According to r2SCAN meta-GGA, Ga5AlAs2Sb4 (space group Pm) has a lattice parameter along the a axis of 7.329 angstrom, a b of 4.233 angstrom and a lattice parameter c of 10.36 angstrom.

At the r2SCAN meta-GGA level, Pb substituting for Ga in BaSr2GaO4F (space group I4/mcm) (1 in 4) shows a lattice parameter along the a axis of 6.936 angstrom, a lattice parameter c of 11.71 angstrom, an average of the 4 shortest interatomic distances from the doping site of 2.151 angstrom and a lattice volume change on a per-atom basis of 3.476 %.

At the r2SCAN meta-GGA level, an As_Nb center in L12 NbRu3 (1 out of 8) shows a lattice parameter along the a axis of 3.865 angstrom, an average of the 12 shortest interatomic distances from the doping site of 2.703 angstrom and a lattice volume change on a per-atom basis of -0.537 %.

According to r2SCAN meta-GGA, CaCuSn (space group P31m) has a lattice parameter along the a axis of 7.415 angstrom and a lattice parameter c of 4.098 angstrom.

At the r2SCAN meta-GGA level, ordered Si0.5Ge0.5 (space group R3) shows a lattice parameter along the a axis of 6.763 angstrom and a lattice parameter c of 19.37 angstrom.

According to r2SCAN meta-GGA, a Zr_Sn center in chalcopyrite ZnSnAs2 (1 out of 8) has a lattice parameter along the a axis of 5.871 angstrom, a lattice parameter c of 11.76 angstrom, an average of the 4 shortest interatomic distances from the doping site of 2.611 angstrom and a lattice volume change on a per-atom basis of 0.145 %.

According to r2SCAN meta-GGA, TiTaCN (space group R3m) has a lattice parameter along the a axis of 3.086 angstrom, a lattice parameter c of 15.20 angstrom, a density ρ of 10.13 g/cm3, a mean distance to the closest neighbouring atom of 2.164 angstrom and a smallest interatomic separation of 2.132 angstrom.

At the r2SCAN meta-GGA level, a Si_Te center in cubic ZnTe (1 out of 16) shows a lattice parameter along the a axis of 6.079 angstrom, an average of the 4 shortest interatomic distances from the doping site of 2.397 angstrom and a lattice volume change on a per-atom basis of -1.705 %.